At the r2SCAN+U fit to orders, Monte Carlo level, Ca3Fe2O5Cl2 (I4/mmm) (transition: Néel) shows a Néel temperature from energy mapping of 564 K.